Calculated properties

According to transition-state theory on rev-vdW-DF2//r²SCAN+rVV10, the reaction N-Hf(NEtMe)3* + NH3 → N-Hf(NH2)(NEtMe)2* + HNEtMe (co-reactant's ligand exchange; following N-H* + Hf(NEtMe)4 → N-Hf(NEtMe)3* + HNEtMe; the grafted Hf is bonded to one NH and one NH2 of the surface) on β-Si3N4(0001) substrate with reactive-site densities of 6.0 NH2/nm² and 6.0 NH/nm² (1.50 nm² cell) (remark: r2SCAN+rVV10 missed its lab check on barriers) has a log10 k (s⁻¹) for barrier crossing from the adsorbed state, 300 °C of 5.9 and a log10 k (s⁻¹) for barrier crossing from the adsorbed state, 400 °C of 7.0. At the PBEsol ΔSCF on r²SCAN+rVV10 geometries level, an O atom (bonded to C, and to Hf of the surface; accepting an H bond from O) of intact adsorbed acetylacetone (enol) on am-HfO2 with a surface OH concentration of 6.7 per nm² (coverage 0.84 per nm²) (remark: its lab check passed, but had no case like this; one small patch, and a learned potential made the glass) shows an O 1s core-electron binding energy (CEBE) from the adsorbate-free substrate's vacuum level on a scale anchored to one measured line of 536.92 eV and a ΔBE(O 1s) vs. the substrate peak of 2.41 eV. According to harmonic transition-state theory on r²SCAN+rVV10//rev-vdW-DF2, CH3CNHCH3* → CH3CNHCH2* + H* on Ru(10-15) (remark: the same calculation in rev-vdW-DF2 missed its lab check on barriers) has a log10(k1/s⁻¹), forward step, T = 200 °C of 7.6, a log10(k1/s⁻¹), forward step, T = 300 °C of 8.4, a log10(k1/s⁻¹), forward step, T = 400 °C of 9.0 and a log10 of the reverse rate constant in s⁻¹ at 300 °C, per site at unit coverages of 4.5. According to PBE0-D3(BJ)//ωB97X-D3(BJ), gaseous Y(MeCp)2 (name: bis(methylcyclopentadienyl)yttrium) (remark: not checked against measurements) has a first vertical ionization energy of 4.62 eV, an IE_ad of 4.58 eV, a VEA of 0.27 eV, an adiabatic electron affinity of 0.35 eV and an anion VDE of 0.37 eV. At the ωB97M-V//ωB97X-D3(BJ) level, the gas-phase dissociation SnMeEt⁺ → SnMe + C2H5⁺ (remark: not checked against measurements) shows a dissociation energy (T = 0 K) of 2.65 eV. At the rev-vdW-DF2//r²SCAN+rVV10 level, HfCl4 adsorbed on a full inhibitor layer of acetic acid (bound by AcOH + OH* → C2H3O2* + H2O; 5.4 per nm²) on amorphous Al2O3 film surface with an areal OH density of 7.2/nm² (1.11 nm² cell) (remark: not checked against measurements; includes a rearrangement of the surface; one patch of a glass that a learned potential made; the reference layer relaxed to a lower form; the slab has a lower form) shows an adsorption energy for molecular (undissociated) adsorption, negative if favorable of -1.50 eV. According to r²SCAN+rVV10, wurtzite Al0.67Sc0.33N doped with O (6.25% of anion sites), charge-compensated by cation vacancies (2.08% of cation sites) (stress-free, one quasi-random Al31Sc16N45O3 cell) (remark: this method missed its lab check) has a squared thickness-mode coupling factor k_t² of 19.8 %. At the RPBE//rev-vdW-DF2 level, the reaction SiO* → O* + Si* on Ir(211) (remark: the saddle has no imaginary mode on a rigid slab) shows an activation energy from the adsorbed reactant of 1.33 eV and an energy of the activated complex relative to the reactant in the gas phase of -2.00 eV. According to r²SCAN+rVV10, an isolated Ru adatom on Cu(111) with 25% Bi in the top layer (remark: this method missed its lab check on metal adatoms; functionals disagree on its spin; the added element's arrangement is assumed; one such structure, met by chance) has an adsorption energy from the free atom, once it has entered or rearranged the surface of -5.538 eV. At the PBE0-D3(BJ)/SMD//B3LYP-D4 with 12 explicit outer waters level, the aqueous equilibrium [MoO3(OH)]⁻ + H3PO4 + H2O ⇌ [MoO2(HPO4)(OH)(H2O)2]⁻ (ligand, in any protonation state: phosphate) (remark: not checked against measurements, and ωB97M-V/SMD's mean absolute error on binding constants is 1.8 log units) shows a base-10 logarithm of the equilibrium constant at 25 °C of -2.9. At the DD-r²SCAN level, Si-site Zn in low quartz (silicon dioxide) (net spin 1 μB at charge -1 and 0 μB at charge -2) shows a total mass-weighted distortion ΔQ (-1/-2) of 3.32 amu^½ Å and a largest atomic displacement between the -1 and -2 charge states of 0.30 angstrom. According to r²SCAN with a full core hole, the O atom (of those within 4 Å) whose 1s level changes most at an O vacancy (charge 0) in InGaZnO4 (amorphous, low density, 5.24 g/cm³) (remark: such values missed their lab check; a learned potential made the glass; some sites include a lasting rearrangement of the glass) has an intensity-weighted mean energy of O K-edge absorption in the 528–548 eV range, averaged over 17 sites, with spectra broadened by 1 eV and calibrated to the measured peak of ZnO of 538.52 eV, an O K-edge absorption centroid (528–548 eV, 1 eV broadening, calibrated to the measured ZnO peak, minimum over 17 sites) of 538.11 eV, a centroid energy Ec of the O K-edge X-ray absorption spectrum (integration window 528–548 eV, 1 eV broadening, measured ZnO peak as energy calibrant, largest value for 17 sites) of 538.81 eV, a 1-sigma spread of the intensity-weighted mean energy of the O K-edge absorption over 17 sites of 0.23 eV, a centroid of the O K-edge X-ray absorption spectrum from 528 to 548 eV, broadened by 1 eV, aligned to the experimental peak of ZnO and averaged over the 4 O sites coordinated by 1 In and 2 Ga of 538.57 eV and a center of gravity of the O K-edge absorption from 528 to 548 eV (mean of the 3 sites coordinated to 1 In, 1 Ga and 1 Zn, with 1 eV broadening, energy scale calibrated to the measured ZnO peak) of 538.47 eV. According to ωB97M-V//r²SCAN+rVV10, H2 on AlN(0001) where each top Al atom carries either NH2 (three in four) or NH3 (one in four) (coverage 1.00 per nm², intact) (remark: not checked against measurements; the slab has an unscreened polarization field) has an adsorption energy E_ads (negative = exothermic) of -0.06 eV. At the r²SCAN level, Rh substituting for Si at the 30° Shockley partial in cubic Si (silicon) [Fd-3m, cubic] (Burgers vector 1/6⟨112⟩, line along ⟨110⟩, glide plane (111), core structure: glide set, with its core atoms paired along the line, one defect per 15.4 Å of line) (remark: this method missed its lab check) shows a binding energy to the dislocation (positive = attractive) for a mid-gap Fermi level, charge state -1 at the core and +1 in the bulk of 0.67 eV, a binding energy to the dislocation in charge state +1 (positive = attractive) of 0.23 eV, a binding energy to the dislocation in charge state 0 (positive = attractive) of 0.57 eV and a binding energy to the dislocation in charge state -1 (positive = attractive) of 1.04 eV. According to GGA-PBEsol, a lone platinum adatom on Pt(111) (unreacted with the surface) (remark: the same calculation in r2SCAN+rVV10 missed its lab check; the program warned about an electronic state) has an adatom binding energy Eb, free-atom reference (positive = bound) of 4.99 eV. At the RPBE ΔSCF on r²SCAN+rVV10 geometries level, a surface W atom (bonded to 10 W, and to 3 C of the adsorbate; 0.1 Å above the adsorbate-free surface's top heavy atom) beside reacted hexafluorobutadiene (split into 3 × F (on W) and C4F3 (on W)) on adsorbate-free W(110) (coverage 0.88 per nm²) (remark: its lab check passed, but had no case like this; other products may be lower) shows a W 4f7/2 binding energy (referenced to the Fermi level, calibrated to one measured line) of 31.40 eV and a ΔBE(W 4f7/2) vs. the substrate peak of 0.01 eV.